Computed values

Formula  System  Functional  Remark  Segregation energy from a substitutional site in bulk Cu (negative if bound) [eV]
P at the fcc Cu Σ13 (320)[001] symmetric tilt boundary  substituting for Cu 1.7 Å from the boundary plane, one solute atom per 0.69 nm²  r2SCAN  this method missed its lab check  -0.29